First-principles data

Q: What does transition-state theory on r²SCAN+rVV10 give for bis(cyclopentadienyl)dimethylhafnium adsorbed on a full inhibitor layer of (dimethylamino)trimethylsilane (bound by SiMe3(NMe2) + H* → SiC3H9* + C2H7N; 2.8 per nm²), less one molecule per cell, on amorphous SiO₂ with 4.1 OH/nm² (1.45 nm² cell) (remark: not checked against measurements; one patch of a glass that a learned potential made; the slab has a lower form; with estimated vibrations)?
A: The Arrhenius E_des for intact molecular desorption at 250 °C is 0.66 eV, the log10 of the prefactor of molecular desorption in s⁻¹ at 250 °C is 17.8, the log10 of the molecular desorption rate constant in s⁻¹ at 150 °C is 9.9, the log10 of the molecular desorption rate constant in s⁻¹ at 250 °C is 11.4 and the log10 of the molecular desorption rate constant in s⁻¹ at 350 °C is 12.4.